Relaxed structures from a DFT study of Be on Si's site at the Si core of the basal 90° Shockley partial in SiC (P63mc)

They can include metastable forms and reference structures, such as a clean host or a free molecule. Learned potentials proposed many of the starting structures, and made any amorphous part.

The defect in the dipole's cell (BeC448Si447, charge -2), relaxed in r2SCAN:
896
Lattice="19.5527 -20.1928 -1.5565 17.7566 20.1928 1.5522 0 0 12.3107" pbc="T T T"
Si 8.975 -2.387 -0.186
C 8.89 -5.505 -0.064
C 17.579 -17.964 -0.013
Si 19.365 -17.343 -0.009
C 19.455 -15.448 -0.01
Si 15.934 -14.799 -0.012
Si 21.241 -14.823 -0.012
C 15.97 -12.905 -0.012
C 21.284 -12.92 -0.013
Si 14.203 -12.28 -0.013
Si 19.511 -12.288 -0.012
Si 24.853 -12.306 -0.02
C 14.205 -10.402 -0.013
C 19.521 -10.395 -0.012
C 24.866 -10.397 -0.015
Si 12.428 -9.794 -0.015
Si 17.742 -9.765 -0.011
Si 23.084 -9.752 -0.013
Si 28.433 -9.755 -0.016
C 12.412 -7.917 -0.02
C 17.721 -7.872 -0.011
C 23.077 -7.843 -0.01
C 28.443 -7.83 -0.009
Si 8.884 -7.356 -0.036
Si 14.172 -7.285 -0.013
Si 19.491 -7.239 -0.01
Si 24.86 -7.19 -0.01
Si 30.234 -7.198 -0.017
C 14.131 -5.406 -0.01
C 19.437 -5.349 -0.009
C 24.831 -5.284 -0.005
C 30.262 -5.289 -0.019
Si 10.645 -4.889 -0.02
Si 5.409 -4.813 -0.022
Si 15.876 -4.748 -0.007
Si 21.205 -4.701 -0.01
Si 32.08 -4.684 -0.011
Si 26.625 -4.603 0.027
C 10.653 -3.057 -0.01
C 5.491 -2.926 -0.019
C 15.774 -2.857 0
C 21.087 -2.809 -0.013
C 32.169 -2.786 -0.014
Si 13.991 -2.254 0.002
Si 3.79 -2.238 0.01
Si 19.271 -2.196 -0.007
Si 24.661 -2.097 0.003
Si 30.376 -2.094 -0.03
C 13.785 -0.366 0.026
C 19.055 -0.311 -0.004
C 36.012 -0.303 -0.006
C 26.571 -2.686 0.084
C 4.056 -0.345 0.071
Si 5.931 0.243 0.122
Si 11.992 0.228 0.07
Si 27.184 0.528 0.33
Si 9.406 0.204 1.201
C 8.072 -3.028 1.362
Si 25.094 0.534 1.398
C 8.968 2.096 1.412
C 20.232 -17.979 1.533
Si 22.037 -17.362 1.536
C 22.12 -15.465 1.529
C 16.806 -15.432 1.527
Si 18.581 -14.809 1.527
Si 23.918 -14.849 1.521
C 13.326 -12.883 1.527
C 18.623 -12.912 1.526
C 23.954 -12.938 1.521
Si 16.854 -12.283 1.526
Si 22.178 -12.293 1.525
C 11.549 -10.411 1.526
C 16.86 -10.398 1.526
C 22.191 -10.393 1.526
C 27.54 -10.407 1.522
Si 9.773 -9.811 1.522
Si 15.083 -9.779 1.526
Si 20.409 -9.76 1.527
Si 25.761 -9.749 1.524
C 9.765 -7.943 1.51
C 15.064 -7.893 1.525
C 20.392 -7.86 1.529
C 25.763 -7.83 1.529
Si 11.53 -7.328 1.525
Si 16.825 -7.257 1.528
Si 22.17 -7.22 1.528
Si 27.55 -7.18 1.534
C 6.257 -5.456 1.515
C 11.51 -5.465 1.528
C 16.773 -5.37 1.531
C 22.12 -5.328 1.53
C 27.559 -5.268 1.546
Si 8.03 -4.879 1.457
Si 13.243 -4.788 1.529
Si 18.529 -4.724 1.531
Si 23.897 -4.666 1.53
Si 29.386 -4.648 1.533
C 2.89 -2.87 1.541
C 13.168 -2.896 1.541
C 18.413 -2.832 1.533
C 23.778 -2.776 1.529
C 29.458 -2.759 1.535
Si 6.373 -2.359 1.526
Si 11.397 -2.312 1.525
Si 16.613 -2.216 1.54
Si 21.946 -2.169 1.529
Si 33.115 -2.168 1.528
C 21.69 -0.29 1.527
C 33.366 -0.279 1.504
Si 19.899 0.328 1.538
Si 35.157 0.336 1.526
Si 29.929 0.388 1.518
C 14.382 2.178 1.549
C 19.724 2.222 1.54
C 24.908 2.389 1.55
Si 5.18 2.797 1.544
Si 10.753 2.758 1.514
Si 16.156 2.821 1.544
Si 21.474 2.863 1.537
Si 31.851 2.888 1.541
C 5.249 4.698 1.535
C 10.688 4.66 1.53
C 16.067 4.713 1.541
C 21.395 4.751 1.544
C 31.92 4.779 1.543
Si 7.055 5.31 1.508
Si 12.47 5.317 1.538
Si 17.84 5.355 1.541
Si 23.151 5.4 1.548
Si 28.424 5.451 1.544
C 7.078 7.231 1.526
C 12.444 7.227 1.54
C 17.798 7.251 1.542
C 23.117 7.283 1.546
C 28.425 7.322 1.542
Si 10.655 7.857 1.537
Si 16.014 7.871 1.542
Si 21.344 7.885 1.543
Si 26.65 7.91 1.546
C 10.658 9.773 1.542
C 16.007 9.765 1.543
C 21.328 9.766 1.542
C 26.644 9.776 1.537
Si 14.229 10.405 1.544
Si 19.559 10.396 1.543
Si 24.868 10.38 1.539
C 14.252 12.309 1.547
C 19.572 12.287 1.544
C 24.866 12.25 1.534
Si 16.039 12.932 1.547
Si 21.347 12.898 1.542
C 16.096 14.824 1.55
C 21.39 14.781 1.543
Si 17.89 15.451 1.549
Si 27.662 -2.083 1.598
C 11.156 -0.421 1.591
C 1.346 -0.316 1.551
C 16.392 -0.33 1.557
Si 3.15 0.303 1.567
Si 14.573 0.285 1.582
C 3.353 2.195 1.551
C 30.081 2.288 1.558
Si 26.665 2.982 1.591
C 26.663 4.847 1.572
C 18.006 17.347 1.556
Si 16.253 17.996 1.552
C 28.159 -0.237 1.73
C 6.746 -0.523 1.758
C 8.278 -0.527 2.471
Si 8.809 -2.358 2.905
Si 8.883 -7.343 3.045
C 8.879 -5.481 3.019
Si 10.619 -4.833 3.049
Si 24.684 -2.111 3.04
C 24.4 -0.233 2.999
C 30.819 -0.247 3.022
Si 22.559 0.359 3.046
Si 7.941 2.72 2.971
C 7.954 4.643 3.025
C 17.574 -17.963 3.067
Si 19.361 -17.342 3.07
C 19.452 -15.447 3.067
Si 15.945 -14.785 3.067
Si 21.238 -14.822 3.066
C 15.977 -12.897 3.067
C 21.282 -12.92 3.064
Si 14.206 -12.282 3.068
Si 19.509 -12.288 3.066
Si 24.855 -12.308 3.058
C 14.207 -10.405 3.066
C 19.52 -10.395 3.066
C 24.867 -10.398 3.063
Si 12.431 -9.799 3.064
Si 17.741 -9.767 3.066
Si 23.085 -9.753 3.065
Si 28.433 -9.755 3.064
C 12.419 -7.927 3.059
C 17.72 -7.874 3.067
C 23.077 -7.844 3.067
C 28.443 -7.83 3.074
Si 14.174 -7.286 3.062
Si 19.49 -7.24 3.068
Si 24.861 -7.192 3.067
Si 30.234 -7.199 3.076
C 14.134 -5.407 3.063
C 19.435 -5.351 3.07
C 24.832 -5.287 3.067
C 30.264 -5.288 3.086
Si 5.409 -4.819 3.064
Si 15.876 -4.746 3.07
Si 21.203 -4.703 3.068
Si 32.086 -4.691 3.076
Si 26.625 -4.611 3.073
C 5.497 -2.94 3.072
C 10.576 -2.937 3.055
C 15.771 -2.853 3.077
C 21.081 -2.813 3.068
C 32.185 -2.801 3.08
C 26.571 -2.685 3.074
Si 3.785 -2.248 3.08
Si 13.982 -2.248 3.084
Si 19.268 -2.197 3.072
Si 30.409 -2.105 3.073
C 13.7 -0.366 3.139
C 3.974 -0.349 3.11
C 19.044 -0.314 3.071
C 36.005 -0.301 3.077
Si 5.765 0.24 3.146
Si 0.501 0.321 3.094
Si 17.25 0.311 3.084
Si 32.56 0.359 3.054
C 6.068 2.132 3.067
C 11.662 2.12 3.085
C 17.07 2.205 3.081
C 22.352 2.248 3.079
C 32.71 2.256 3.077
C 27.525 2.378 3.145
Si 13.454 2.783 3.089
Si 18.828 2.843 3.077
Si 24.075 2.927 3.097
Si 34.479 2.869 3.077
Si 29.274 2.992 3.091
C 13.377 4.681 3.08
C 18.74 4.731 3.079
C 24.028 4.803 3.099
C 29.299 4.851 3.082
Si 9.759 5.281 3.064
Si 15.158 5.336 3.081
Si 20.503 5.372 3.081
Si 25.785 5.44 3.104
Si 31.066 5.431 3.081
C 9.758 7.209 3.074
C 15.122 7.239 3.081
C 20.462 7.263 3.081
C 25.768 7.312 3.089
Si 7.978 7.867 3.069
Si 13.333 7.863 3.081
Si 18.684 7.878 3.081
Si 23.995 7.9 3.084
Si 29.308 7.913 3.081
C 13.332 9.767 3.083
C 18.672 9.766 3.081
C 23.983 9.77 3.079
Si 11.553 10.423 3.081
Si 16.899 10.4 3.082
Si 22.212 10.389 3.08
C 11.569 12.344 3.086
C 16.919 12.298 3.085
C 22.217 12.271 3.08
Si 18.699 12.919 3.084
Si 23.991 12.866 3.073
Si 13.366 12.955 3.085
C 18.754 14.808 3.087
C 13.413 14.851 3.087
Si 20.538 15.428 3.084
Si 15.22 15.47 3.088
C 15.331 17.366 3.09
Si 18.91 17.98 3.095
Si 11.822 0.219 3.186
Si 27.873 0.562 3.435
Si 8.339 0.213 4.293
C 8.058 -3.007 4.495
Si 29.966 0.538 4.485
C 8.796 2.082 4.502
C 20.23 -17.978 4.608
Si 22.034 -17.359 4.611
C 22.119 -15.463 4.603
C 16.804 -15.434 4.606
Si 18.579 -14.811 4.607
Si 23.917 -14.848 4.596
C 13.323 -12.89 4.606
C 18.623 -12.913 4.605
C 23.953 -12.937 4.596
Si 16.854 -12.283 4.607
Si 22.177 -12.293 4.602
C 11.55 -10.412 4.602
C 16.86 -10.397 4.606
C 22.191 -10.393 4.604
C 27.539 -10.409 4.599
Si 9.774 -9.813 4.598
Si 15.083 -9.777 4.605
Si 20.409 -9.759 4.605
Si 25.761 -9.748 4.602
C 9.766 -7.946 4.583
C 15.063 -7.891 4.603
C 20.393 -7.859 4.606
C 25.761 -7.828 4.607
Si 11.529 -7.326 4.589
Si 16.825 -7.256 4.606
Si 22.171 -7.219 4.606
Si 27.545 -7.17 4.613
C 6.258 -5.462 4.597
C 11.508 -5.459 4.582
C 16.772 -5.37 4.608
C 22.126 -5.324 4.607
C 27.535 -5.242 4.625
Si 8.021 -4.87 4.556
Si 13.249 -4.799 4.603
Si 18.528 -4.724 4.609
Si 23.907 -4.662 4.606
Si 29.338 -4.593 4.612
C 2.892 -2.865 4.621
C 13.182 -2.918 4.612
C 18.412 -2.832 4.612
C 23.807 -2.765 4.596
C 29.337 -2.627 4.609
Si 11.416 -2.365 4.625
Si 6.377 -2.299 4.608
Si 16.614 -2.216 4.616
Si 21.955 -2.168 4.601
Si 33.124 -2.169 4.613
C 1.362 -0.316 4.642
C 16.405 -0.33 4.623
C 21.69 -0.29 4.579
C 33.364 -0.28 4.611
Si 14.598 0.287 4.64
Si 19.896 0.328 4.601
Si 35.155 0.337 4.619
Si 25.121 0.387 4.598
C 3.368 2.189 4.635
C 14.398 2.18 4.622
C 19.719 2.221 4.615
C 24.955 2.287 4.629
C 30.138 2.392 4.622
Si 10.683 2.685 4.598
Si 5.2 2.783 4.627
Si 16.164 2.824 4.62
Si 21.467 2.863 4.616
Si 31.885 2.932 4.62
C 10.655 4.62 4.609
C 5.256 4.688 4.615
C 16.072 4.714 4.619
C 21.392 4.752 4.619
C 26.66 4.835 4.645
C 31.94 4.809 4.619
Si 7.063 5.296 4.587
Si 12.453 5.297 4.615
Si 17.843 5.356 4.619
Si 23.144 5.414 4.626
Si 28.425 5.441 4.632
C 7.08 7.223 4.604
C 12.436 7.216 4.617
C 17.799 7.252 4.62
C 23.113 7.292 4.623
C 28.425 7.315 4.622
Si 10.653 7.858 4.614
Si 16.015 7.871 4.619
Si 21.341 7.889 4.621
Si 26.651 7.91 4.625
C 10.658 9.773 4.619
C 16.007 9.766 4.621
C 21.327 9.768 4.619
C 26.644 9.775 4.615
Si 14.23 10.407 4.621
Si 19.557 10.396 4.621
Si 24.869 10.382 4.616
C 14.252 12.312 4.624
C 19.571 12.287 4.622
C 24.867 12.255 4.611
Si 16.039 12.933 4.624
Si 21.346 12.897 4.62
C 16.096 14.826 4.626
C 21.389 14.779 4.621
Si 17.89 15.453 4.627
C 18.006 17.35 4.633
Si 16.251 17.997 4.631
Si 27.371 -2.051 4.675
C 6.594 -0.403 4.687
Si 3.178 0.298 4.667
Si 26.672 2.968 4.677
C 11.025 -0.535 4.836
C 26.885 -0.226 4.783
C 9.483 -0.555 5.512
Si 8.975 -2.387 5.97
C 17.578 -17.964 6.143
Si 19.364 -17.343 6.147
C 19.455 -15.449 6.145
Si 15.932 -14.8 6.145
Si 21.24 -14.823 6.144
C 15.97 -12.905 6.144
C 21.284 -12.92 6.142
Si 14.203 -12.281 6.145
Si 19.511 -12.288 6.143
Si 24.852 -12.307 6.135
C 14.205 -10.402 6.142
C 19.521 -10.395 6.143
C 24.866 -10.397 6.141
Si 12.428 -9.795 6.141
Si 17.742 -9.766 6.144
Si 23.084 -9.752 6.143
Si 28.433 -9.755 6.139
C 12.412 -7.917 6.136
C 17.721 -7.872 6.144
C 23.076 -7.844 6.145
C 28.442 -7.83 6.146
Si 8.884 -7.356 6.12
Si 14.171 -7.285 6.143
Si 19.491 -7.239 6.145
Si 24.859 -7.191 6.147
Si 30.234 -7.198 6.139
C 8.89 -5.505 6.092
C 14.131 -5.406 6.146
C 19.437 -5.35 6.147
C 30.261 -5.288 6.136
Si 10.645 -4.889 6.136
Si 5.409 -4.813 6.134
Si 15.876 -4.748 6.148
Si 21.205 -4.702 6.146
Si 32.078 -4.681 6.146
C 10.653 -3.057 6.146
C 5.491 -2.926 6.136
C 21.086 -2.809 6.144
C 32.165 -2.781 6.141
Si 19.271 -2.196 6.149
Si 30.368 -2.091 6.139
C 24.232 -0.261 6.103
C 30.649 -0.208 6.092
Si 22.497 0.35 6.13
Si 32.484 0.37 6.132
C 11.689 2.121 6.141
C 22.344 2.247 6.149
Si 7.952 2.724 6.09
C 7.958 4.646 6.125
Si 9.759 5.285 6.144
Si 7.978 7.867 6.146
C 24.829 -5.286 6.151
Si 26.62 -4.605 6.187
C 15.774 -2.857 6.155
C 26.558 -2.686 6.242
Si 13.991 -2.254 6.158
Si 3.79 -2.238 6.166
Si 24.648 -2.111 6.166
C 13.785 -0.366 6.182
C 4.056 -0.345 6.227
C 19.055 -0.311 6.152
C 36.013 -0.302 6.152
Si 11.992 0.228 6.225
Si 0.496 0.323 6.168
Si 17.245 0.311 6.165
C 6.099 2.141 6.183
C 17.068 2.204 6.162
C 32.697 2.257 6.158
C 27.509 2.358 6.221
Si 13.466 2.795 6.152
Si 18.829 2.84 6.158
Si 24.072 2.93 6.156
Si 29.261 2.937 6.184
Si 34.472 2.865 6.16
C 13.382 4.688 6.155
C 18.74 4.729 6.158
C 24.026 4.805 6.156
C 29.292 4.82 6.168
Si 15.161 5.339 6.156
Si 20.504 5.371 6.16
Si 25.786 5.438 6.181
Si 31.058 5.418 6.162
C 9.759 7.211 6.152
C 15.123 7.24 6.157
C 20.462 7.262 6.16
C 25.767 7.312 6.164
Si 13.335 7.862 6.155
Si 18.685 7.877 6.159
Si 23.995 7.9 6.161
Si 29.308 7.913 6.161
C 13.334 9.765 6.158
C 18.672 9.765 6.16
C 23.983 9.77 6.156
Si 11.555 10.419 6.159
Si 16.899 10.4 6.16
Si 22.212 10.388 6.158
C 11.575 12.332 6.163
C 16.919 12.298 6.162
C 22.217 12.27 6.157
Si 18.699 12.919 6.162
Si 23.992 12.863 6.152
Si 13.368 12.953 6.165
C 13.418 14.849 6.169
C 18.754 14.81 6.164
Si 20.538 15.43 6.163
Si 15.223 15.47 6.167
C 15.337 17.365 6.17
Si 18.912 17.981 6.175
Si 5.931 0.243 6.277
Si 27.186 0.531 6.534
Si 9.406 0.204 7.356
C 8.072 -3.028 7.517
Si 8.03 -4.879 7.612
Si 25.1 0.538 7.56
C 8.968 2.096 7.568
C 20.231 -17.98 7.689
Si 22.036 -17.362 7.691
C 22.119 -15.465 7.684
C 16.806 -15.433 7.682
Si 18.579 -14.81 7.682
Si 23.918 -14.849 7.677
C 13.327 -12.885 7.683
C 18.624 -12.912 7.682
C 23.954 -12.938 7.676
Si 16.854 -12.284 7.682
Si 22.178 -12.294 7.68
C 11.549 -10.412 7.681
C 16.86 -10.398 7.681
C 22.191 -10.394 7.682
C 27.54 -10.407 7.677
Si 9.773 -9.813 7.678
Si 15.083 -9.779 7.682
Si 20.408 -9.76 7.683
Si 25.761 -9.749 7.68
C 9.765 -7.944 7.666
C 15.064 -7.893 7.68
C 20.392 -7.861 7.684
C 25.762 -7.83 7.684
Si 11.53 -7.328 7.68
Si 16.825 -7.257 7.683
Si 22.169 -7.221 7.684
Si 27.549 -7.177 7.69
C 6.257 -5.457 7.67
C 11.509 -5.465 7.684
C 16.773 -5.371 7.686
C 22.119 -5.329 7.686
C 27.557 -5.266 7.702
Si 13.243 -4.788 7.684
Si 18.529 -4.724 7.686
Si 23.896 -4.668 7.689
Si 29.384 -4.645 7.692
C 2.89 -2.87 7.697
C 13.168 -2.897 7.696
C 18.413 -2.832 7.689
C 23.777 -2.779 7.69
C 29.458 -2.763 7.694
Si 6.373 -2.359 7.681
Si 11.397 -2.312 7.681
Si 16.613 -2.216 7.696
Si 21.947 -2.171 7.688
Si 33.111 -2.166 7.687
C 11.156 -0.421 7.747
C 1.346 -0.316 7.707
C 16.392 -0.331 7.713
C 21.694 -0.29 7.687
C 33.359 -0.277 7.662
Si 3.15 0.303 7.723
Si 14.573 0.285 7.737
Si 19.901 0.328 7.696
Si 35.152 0.336 7.682
Si 29.868 0.384 7.707
C 3.353 2.195 7.706
C 14.382 2.178 7.704
C 19.725 2.221 7.696
C 30.076 2.282 7.716
C 24.909 2.39 7.702
Si 5.18 2.797 7.699
Si 10.753 2.758 7.67
Si 16.156 2.821 7.7
Si 21.476 2.862 7.695
Si 31.838 2.884 7.704
C 5.249 4.698 7.69
C 10.688 4.66 7.685
C 16.067 4.713 7.697
C 21.396 4.75 7.699
C 31.919 4.778 7.698
C 26.66 4.852 7.72
Si 7.055 5.31 7.663
Si 12.47 5.317 7.694
Si 17.84 5.355 7.697
Si 23.153 5.399 7.706
Si 28.425 5.445 7.71
C 7.077 7.231 7.682
C 12.443 7.227 7.695
C 17.798 7.251 7.698
C 23.118 7.283 7.701
C 28.426 7.32 7.697
Si 10.655 7.858 7.693
Si 16.014 7.871 7.698
Si 21.344 7.885 7.699
Si 26.652 7.907 7.702
C 10.658 9.773 7.697
C 16.007 9.765 7.699
C 21.328 9.765 7.697
C 26.644 9.775 7.693
Si 14.229 10.405 7.699
Si 19.559 10.396 7.698
Si 24.869 10.379 7.695
C 14.252 12.309 7.702
C 19.572 12.287 7.7
C 24.866 12.25 7.69
Si 16.039 12.932 7.702
Si 21.347 12.898 7.697
C 16.096 14.825 7.705
C 21.39 14.781 7.698
Si 17.89 15.452 7.705
C 18.006 17.347 7.711
Si 16.253 17.997 7.709
Si 27.67 -2.044 7.764
Si 26.678 2.978 7.781
C 6.746 -0.523 7.914
C 28.149 -0.252 7.853
C 8.278 -0.527 8.627
Si 8.809 -2.358 9.06
Si 7.941 2.72 9.127
C 17.573 -17.964 9.221
Si 19.36 -17.342 9.224
C 19.452 -15.448 9.222
Si 15.943 -14.786 9.221
Si 21.238 -14.822 9.221
C 15.979 -12.897 9.222
C 21.282 -12.92 9.219
Si 14.206 -12.283 9.222
Si 19.509 -12.288 9.221
Si 24.855 -12.308 9.213
C 14.207 -10.405 9.221
C 19.52 -10.395 9.222
C 24.867 -10.398 9.218
Si 12.431 -9.799 9.219
Si 17.741 -9.767 9.222
Si 23.085 -9.752 9.22
Si 28.433 -9.754 9.219
C 12.419 -7.927 9.214
C 17.72 -7.874 9.222
C 23.077 -7.844 9.223
C 28.442 -7.83 9.229
Si 8.883 -7.343 9.2
Si 14.174 -7.286 9.218
Si 19.49 -7.24 9.223
Si 24.861 -7.19 9.223
Si 30.234 -7.198 9.232
C 8.879 -5.481 9.175
C 14.134 -5.407 9.219
C 19.435 -5.351 9.225
C 24.834 -5.287 9.224
C 30.263 -5.29 9.242
Si 5.409 -4.819 9.22
Si 10.619 -4.834 9.204
Si 15.876 -4.747 9.225
Si 21.203 -4.704 9.225
Si 32.084 -4.689 9.231
Si 26.627 -4.599 9.232
C 5.497 -2.94 9.228
C 10.576 -2.937 9.211
C 15.771 -2.853 9.232
C 21.081 -2.814 9.225
C 32.184 -2.801 9.236
C 26.574 -2.682 9.229
Si 3.785 -2.248 9.236
Si 13.981 -2.248 9.24
Si 19.269 -2.197 9.229
Si 24.699 -2.107 9.2
Si 30.402 -2.095 9.231
C 19.046 -0.314 9.227
C 30.807 -0.252 9.176
C 36.002 -0.301 9.232
C 24.414 -0.233 9.152
Si 0.499 0.321 9.249
Si 17.251 0.311 9.24
Si 22.574 0.359 9.205
Si 32.531 0.359 9.216
C 6.068 2.132 9.222
C 11.662 2.12 9.241
C 17.07 2.205 9.236
C 22.355 2.247 9.235
C 32.705 2.254 9.233
Si 13.454 2.783 9.244
Si 18.829 2.842 9.233
Si 34.472 2.867 9.233
C 7.954 4.643 9.181
C 13.377 4.681 9.235
C 18.741 4.731 9.235
C 29.301 4.838 9.238
Si 9.759 5.281 9.22
Si 15.158 5.336 9.237
Si 20.504 5.372 9.236
Si 31.059 5.423 9.239
C 9.758 7.209 9.23
C 15.122 7.239 9.236
C 20.462 7.263 9.237
C 25.769 7.31 9.245
Si 7.978 7.867 9.224
Si 13.333 7.863 9.236
Si 18.685 7.878 9.236
Si 23.997 7.898 9.24
Si 29.309 7.91 9.237
C 13.332 9.768 9.238
C 18.672 9.766 9.237
C 23.983 9.77 9.234
Si 11.553 10.424 9.237
Si 16.899 10.4 9.238
Si 22.213 10.388 9.236
C 11.569 12.344 9.241
C 16.919 12.298 9.24
C 22.217 12.27 9.235
Si 18.699 12.919 9.239
Si 23.991 12.866 9.228
Si 13.365 12.956 9.24
C 18.754 14.808 9.242
C 13.412 14.852 9.242
Si 20.538 15.428 9.24
Si 15.219 15.472 9.243
C 15.329 17.368 9.245
C 13.7 -0.366 9.294
C 3.974 -0.349 9.265
Si 5.765 0.24 9.301
Si 11.822 0.219 9.342
C 27.512 2.366 9.286
Si 24.083 2.922 9.258
Si 29.23 2.948 9.257
C 24.03 4.801 9.254
Si 25.791 5.434 9.262
Si 18.91 17.98 9.25
Be 27.813 0.576 9.565
Si 8.339 0.213 10.448
Si 29.858 0.52 10.628
C 9.766 -7.946 10.739
Si 11.529 -7.326 10.744
C 11.508 -5.459 10.737
Si 8.021 -4.87 10.711
C 8.058 -3.007 10.651
C 21.694 -0.29 10.733
Si 25.18 0.382 10.741
C 8.796 2.082 10.657
Si 7.063 5.296 10.743
C 20.23 -17.978 10.762
Si 22.034 -17.359 10.766
C 22.119 -15.463 10.758
C 16.804 -15.435 10.761
Si 18.579 -14.811 10.762
Si 23.917 -14.848 10.752
C 13.323 -12.89 10.762
C 18.623 -12.913 10.761
C 23.953 -12.937 10.752
Si 16.855 -12.283 10.761
Si 22.177 -12.293 10.757
C 11.55 -10.412 10.758
C 16.86 -10.397 10.762
C 22.191 -10.393 10.759
C 27.539 -10.409 10.755
Si 9.774 -9.813 10.752
Si 15.083 -9.777 10.759
Si 20.409 -9.759 10.76
Si 25.761 -9.748 10.758
C 15.063 -7.891 10.759
C 20.394 -7.859 10.762
C 25.762 -7.828 10.762
Si 16.825 -7.256 10.761
Si 22.172 -7.218 10.762
Si 27.546 -7.167 10.767
C 6.258 -5.463 10.752
C 16.772 -5.37 10.764
C 22.127 -5.323 10.763
C 27.537 -5.243 10.78
Si 13.249 -4.799 10.758
Si 18.528 -4.724 10.764
Si 23.909 -4.659 10.761
Si 29.339 -4.586 10.766
C 2.892 -2.865 10.776
C 13.182 -2.918 10.768
C 18.412 -2.833 10.767
C 23.812 -2.761 10.752
C 29.342 -2.631 10.764
Si 11.416 -2.365 10.781
Si 6.377 -2.3 10.764
Si 16.615 -2.217 10.771
Si 21.96 -2.167 10.757
Si 33.123 -2.17 10.764
Si 27.377 -1.997 10.815
C 6.594 -0.403 10.843
C 1.361 -0.316 10.797
C 16.405 -0.331 10.778
C 33.36 -0.282 10.763
Si 3.177 0.298 10.822
Si 14.598 0.287 10.795
Si 19.9 0.328 10.756
Si 35.149 0.336 10.772
C 3.367 2.189 10.79
C 14.398 2.18 10.778
C 19.72 2.221 10.771
C 24.956 2.285 10.787
C 30.134 2.386 10.781
Si 10.683 2.685 10.753
Si 5.2 2.783 10.783
Si 16.164 2.824 10.775
Si 21.469 2.862 10.77
Si 26.689 2.938 10.793
Si 31.869 2.924 10.773
C 10.655 4.62 10.765
C 5.256 4.688 10.77
C 16.072 4.714 10.774
C 21.393 4.752 10.775
C 26.661 4.828 10.805
C 31.942 4.807 10.774
Si 12.453 5.297 10.771
Si 17.843 5.356 10.774
Si 23.146 5.412 10.78
Si 28.423 5.432 10.78
C 7.08 7.223 10.759
C 12.435 7.216 10.773
C 17.799 7.252 10.775
C 23.114 7.291 10.778
C 28.426 7.312 10.777
Si 10.652 7.858 10.769
Si 16.015 7.871 10.775
Si 21.342 7.888 10.776
Si 26.653 7.906 10.78
C 10.658 9.774 10.774
C 16.007 9.766 10.776
C 21.327 9.767 10.775
C 26.644 9.773 10.77
Si 14.23 10.407 10.776
Si 19.558 10.396 10.776
Si 24.87 10.381 10.771
C 14.251 12.312 10.778
C 19.571 12.287 10.777
C 24.867 12.254 10.767
Si 16.039 12.933 10.779
Si 21.346 12.897 10.775
C 16.096 14.826 10.781
C 21.389 14.779 10.777
Si 17.89 15.453 10.782
C 18.005 17.35 10.788
Si 16.25 17.997 10.786
C 11.025 -0.535 10.991
C 26.911 -0.222 10.956
C 9.483 -0.555 11.668
C 30.662 -0.218 12.245
Si 7.952 2.724 12.245
C 24.236 -0.251 12.251
Si 0.495 0.323 12.323
Si 17.245 0.311 12.32
Si 22.503 0.352 12.282
Si 32.478 0.366 12.277
C 6.099 2.141 12.339
C 11.689 2.121 12.296
C 17.068 2.204 12.317
C 22.345 2.249 12.306
C 32.697 2.254 12.311
Si 13.466 2.795 12.308
Si 18.829 2.84 12.313
Si 24.076 2.928 12.301
Si 29.262 2.936 12.319
Si 34.471 2.864 12.313
C 7.958 4.646 12.28
C 13.382 4.688 12.31
C 18.74 4.729 12.313
C 24.027 4.803 12.313
C 29.292 4.82 12.324
Si 9.759 5.285 12.299
Si 15.161 5.339 12.311
Si 20.504 5.371 12.314
Si 25.788 5.433 12.329
Si 31.058 5.417 12.311
C 9.759 7.211 12.307
C 15.124 7.24 12.313
C 20.462 7.262 12.315
C 25.768 7.309 12.322
Si 7.978 7.867 12.301
Si 13.335 7.861 12.311
Si 18.685 7.877 12.314
Si 23.996 7.898 12.317
Si 29.309 7.912 12.312
C 13.334 9.765 12.313
C 18.672 9.765 12.315
C 23.983 9.77 12.312
Si 11.555 10.418 12.314
Si 16.898 10.4 12.315
Si 22.212 10.388 12.313
C 11.575 12.332 12.319
C 16.918 12.298 12.317
C 22.217 12.27 12.313
Si 18.699 12.919 12.317
Si 23.992 12.863 12.307
Si 13.368 12.953 12.319
C 13.418 14.847 12.323
C 18.754 14.81 12.319
Si 20.538 15.43 12.318
Si 15.222 15.469 12.322
C 15.337 17.364 12.325
Si 18.912 17.981 12.33
C 27.51 2.357 12.381
